* Ca₂N₃Nb (No. 64): DFT (r2SCAN) volume per atom 15.5 Å^3/atom
* LaPt₃Si (No. 107): DFT (r2SCAN) free-carrier plasma energy without interband screening 3.68 eV, smallest eigenvalue of the unscreened plasma frequency tensor 3.31 eV, lowest plasmon frequency 12.14 eV, percentage of solar radiation absorbed by an opaque slab 43 %, daylight transmission at 10 nm thickness 24 %, width of the hyperbolic region 0.00 eV
* Ho5Bi3 (Pnma): r2SCAN+rVV10 (remark: 4f levels left out) theoretical band-gap energy 0.00 eV
* KMnNpO₆ (No. 149): DFT (r2SCAN) electron effective mass mn* (density of states) 19 m_0, effective density of states at the conduction band edge at 300 K 2.1e+21 cm^-3, gap to the next-higher conduction band in the same spin channel 0.03 eV, mh* 7.5 m_0, mh* (DOS) 13 m_0, valence-band effective DOS at 300 K 1.2e+21 cm^-3
* F₄O₂Zn₂ (No. 12): r2SCAN+rVV10 elastic stiffness C46 3.4 GPa
* InScZr₂ (No. 63): DFT (r2SCAN) In 5p orbital occupancy per atom 2.6, centroid of the occupied In 5p PDOS (EF = 0) -2.16 eV
* VPd8In2 (C2/m): DFT (r2SCAN) largest local spin moment inside an integration sphere 1.86 μ_B
* Sc3Ir5B2 (P4/mbm): DFT (r2SCAN) N(EF) including spin-orbit coupling 0.13 per eV per atom, cohesive energy Ec including the spin-orbit interaction 6.58 eV/atom
* CoHC₅O₄ (No. 12): r2SCAN shifted to the HSE06 gap long-wavelength refractive index 1.91, electronic dielectric constant 3.67, RI at 589 nm 1.99, birefringence in the long-wavelength limit 0.423, birefringence at 589 nm 0.499, Abbe number (νd) 15
* B₄Cr₃V₃ (No. 38): DFT (r2SCAN) theoretical band-gap energy 0.00 eV
* AuIr₂La₆Ru (No. 146): DFT (r2SCAN) real permittivity ε′ at 633 nm 3.8, dielectric loss factor ε″ at 633 nm wavelength 18
* Au₉Mg₂Mn (No. 123): DFT (r2SCAN) largest local spin moment inside an integration sphere 4.40 μ_B
* NaThO(AsO4) (C2/c): DFT (r2SCAN) As 4p orbital occupancy per atom 1.2, arsenic 4p band centre (filled states only, valence band top at zero) -5.17 eV, O 2p orbital occupancy per atom 4.9, oxygen 2p band centre (filled states only, valence band top at zero) -2.58 eV
* GeInRh₂ (No. 59): DFT (r2SCAN) elastic stiffness C44 74.5 GPa, elastic stiffness C55 38.0 GPa, elastic stiffness C66 79.4 GPa
* ScTi2TaC4 (I4/mmm): hybrid DFT (HSE06) theoretical band gap with SOC 0.00 eV
* Ca2AgZn3Sn4 (P-4m2): DFT (r2SCAN) ε2^inter(0.5 eV) 45, ε2^inter(0.75 eV) 19, ε2^inter(1 eV) 16, ε2^inter(1.25 eV) 15, ε2^inter(1.5 eV) 20, ε2^inter(2 eV) 23
* In₁₂Mg₅Sn₂ (No. 12): DFT (r2SCAN) volume per atom 25.2 Å^3/atom
* CeNa₂Se₆Sn₃ (No. 12): r2SCAN+rVV10 volume per atom 26.6 Å^3/atom
* AlAu₃CaSn (No. 15): DFT (r2SCAN) ωp 3.92 eV, vF,rms 6.50 ×10⁵ m/s, figure of merit ρ0λ 22.5 ×10⁻¹⁶ Ω m², ωp,min 2.98 eV, highest plasma frequency ωp in any direction 5.04 eV, product of resistivity and electron mean free path along the most favourable axis 14.9 ×10⁻¹⁶ Ω m²
* N₃Nb₂ (No. 62): DFT (r2SCAN) mean Bader basin volume V_Bader of Nb 9.7 Å^3, mean Bader basin volume V_Bader of N 10.2 Å^3
* Ag₂CaGe₂ (No. 129): DFT (r2SCAN) free-carrier plasma energy without interband screening 5.14 eV, smallest eigenvalue of the unscreened plasma frequency tensor 4.58 eV, lowest plasmon frequency 12.84 eV, negative of the ratio of the real to the imaginary part of the permittivity at 633 nm 1.2, percentage of solar radiation absorbed by an opaque slab 33 %, daylight transmission at 10 nm thickness 53 %
* Hg2InSe (C2/m): r2SCAN+rVV10 mean Bader basin volume V_Bader of Hg 30.2 Å^3, mean Bader basin volume V_Bader of In 21.3 Å^3, mean Bader basin volume V_Bader of Se 32.2 Å^3
* Zr2AsTe2 (R-3m): r2SCAN+rVV10 mean atoms-in-molecules (AIM) charge on Zr 1.68 e, mean atoms-in-molecules (AIM) charge on As -1.72 e, mean atoms-in-molecules (AIM) charge on Te -0.83 e
* BiCLa₃ (No. 62): r2SCAN+rVV10 N(EF) including spin-orbit coupling 0.36 per eV per atom